First-principles data

r2SCAN run on TaVB2 (Pbcm, no. 57) finished: calculated density = 10.36 g cm⁻³, energy relative to the most stable decomposition products = 43 meV/atom, cohesive energy (E_coh) = 7.11 eV/atom, DOS(E_F) = 0.26 per eV per atom
r2SCAN run on Na3Be2ZnP3 (Cmcm, no. 63) finished: calculated density = 2.52 g cm⁻³, energy relative to the most stable decomposition products = 2 meV/atom, cohesive energy (E_coh) = 3.08 eV/atom
r2SCAN run on La2Sc2SnSiO (C2/m) finished: calculated density = 5.46 g cm⁻³, energy relative to the most stable decomposition products = 3 meV/atom, cohesive energy (E_coh) = 5.38 eV/atom, DOS(E_F) = 0.40 per eV per atom
r2SCAN run on MoSn16Ge15Si31As (P1, no. 1) finished: calculated density = 4.32 g cm⁻³, energy relative to the most stable decomposition products = 170 meV/atom, cohesive energy (E_coh) = 3.97 eV/atom
r2SCANh run on TlCu15Zn8Sn8S32 (P-4, no. 81) finished: calculated density = 4.67 g cm⁻³, energy relative to the most stable decomposition products = 32 meV/atom
r2SCAN+rVV10 run on InGaTeSe (P-6m2, no. 187) finished: calculated density = 5.41 g cm⁻³, energy relative to the most stable decomposition products = 25 meV/atom, cohesive energy (E_coh) = 3.25 eV/atom
r2SCAN+rVV10 run on ordered Ba0.5Sr0.5Si2 (Pnma, no. 62) finished: calculated density = 3.45 g cm⁻³, energy relative to the most stable decomposition products = 7 meV/atom, cohesive energy (E_coh) = 4.36 eV/atom
r2SCAN run on PdPt2As (Cmcm, no. 63) finished: calculated density = 14.39 g cm⁻³, energy relative to the most stable decomposition products = 62 meV/atom, cohesive energy (E_coh) = 4.80 eV/atom, DOS(E_F) = 0.41 per eV per atom
r2SCAN run on fcc Ir (Fm-3m), no spin finished: calculated density = 22.47 g cm⁻³, cohesive energy (E_coh) = 7.12 eV/atom, DOS(E_F) = 0.873 per eV per atom; vs experiment: Ir (Fm-3m): cohesive energy = 665 kJ/mol, or 6.89 eV per atom (enthalpy of atomization); Ir (fcc, Fm-3m): density = 22.42 g/cm³ (293 K)
r2SCAN run on BaTi12Tc10Bi2 (P4/mmm) finished: calculated density = 7.91 g cm⁻³, energy relative to the most stable decomposition products = 0 meV/atom, cohesive energy (E_coh) = 5.58 eV/atom, DOS(E_F) = 0.72 per eV per atom
r2SCAN run on Li60AgNb11O58(O2) (Pm, no. 6) finished: calculated density = 3.25 g cm⁻³, energy relative to the most stable decomposition products = 27 meV/atom, cohesive energy (E_coh) = 4.91 eV/atom
r2SCAN run on Y8Pd24B (Pm-3m, no. 221) finished: calculated density = 9.80 g cm⁻³, cohesive energy (E_coh) = 5.08 eV/atom, DOS(E_F) = 0.179 per eV per atom
r2SCAN+rVV10 run on Li6Ba2SrTe6 (R-3, no. 148) finished: calculated density = 4.29 g cm⁻³, energy relative to the most stable decomposition products = 17 meV/atom, cohesive energy (E_coh) = 3.60 eV/atom
r2SCAN+rVV10 run on In3Se2 (R-3m) finished: calculated density = 6.33 g cm⁻³, energy relative to the most stable decomposition products = 40 meV/atom, cohesive energy (E_coh) = 3.15 eV/atom, DOS(E_F) = 0.24 per eV per atom
r2SCAN run on Al38VN39 (Cm, no. 8) finished: calculated density = 3.30 g cm⁻³, energy relative to the most stable decomposition products = 22 meV/atom, cohesive energy (E_coh) = 5.81 eV/atom
r2SCAN run on Tl2OsO5 (P21/c, no. 14) finished: calculated density = 8.30 g cm⁻³, energy relative to the most stable decomposition products = 32 meV/atom, cohesive energy (E_coh) = 4.30 eV/atom